First-principles data

- CoNiBeSi in F-43m: DFT (r2SCAN) shear modulus 124.4 GPa
- lithium strontium phosphide (Li4SrP2) in R-3m, No. 166: DFT (r2SCAN) shear modulus 38 GPa, Young's modulus (Y) 89 GPa
- thorium nickel boride (ThNi2B6) in Immm, No. 71: DFT (r2SCAN) shear modulus 142 GPa, Young's modulus (Y) 355 GPa
- ilmenite NaBiO3 in R-3: DFT (r2SCAN) shear modulus 32 GPa, Young's modulus (Y) 82 GPa
- lanthanum lutetium aluminum oxide (LaLuAl2O6) in Pmn21, No. 31: DFT (r2SCAN) shear modulus 121 GPa, Young's modulus (Y) 304 GPa